DFT results

DFT (PBEsol) run on HfPtS₄ in I4₁md finished: calculated energy band gap = 0.00 eV
M08-HX run on C4H7BrINS2 in Cc finished: calculated energy band gap = 5.97 eV
HSE06 hybrid DFT run on ordered Zn₀.₅Hg₀.₅S₀.₂₅Se₀.₇₅ in P3m1 finished: calculated energy band gap = 0.80 eV
PBEsol+SOC run on CaFe₂Si₂ in I4/mmm, uniaxial [001] strain of -2% finished: calculated energy band gap = 0.00 eV
B3LYP run on KInS in Cmcm finished: calculated energy band gap = 1.20 eV
HSE06 hybrid DFT run on MnB in I4₁/amd finished: calculated energy band gap = 0.00 eV; vs measured: MnB (Pnma): band gap = 0 eV (a metal, no gap)
DFT (PBEsol) run on MgScAu₄Zn₂ in R3m, ordering with R3m symmetry, 50% of pairs unlike finished: calculated energy band gap = 0.00 eV
HSE12 run on BaTaO2 in C2/m finished: calculated energy band gap = 0.00 eV
DFT-LDA run on In3GaP3Bi in Cm finished: calculated energy band gap = 0.00 eV
evGW@r²SCAN run on Li₃SbO₄ in I4/mmm finished: calculated energy band gap = 4.88 eV
HSE06 hybrid DFT run on PbNb₆O₁₆ in Amm2 finished: calculated energy band gap = 3.05 eV
r2SCAN meta-GGA run on In₂SnS in Fdd2 finished: calculated energy band gap = 0.00 eV